r²SCAN gives YScRh2 [P4/mmm] a closest Sc–Rh contact distance of 2.87 Å and a closest Y–Rh contact distance of 2.87 Å.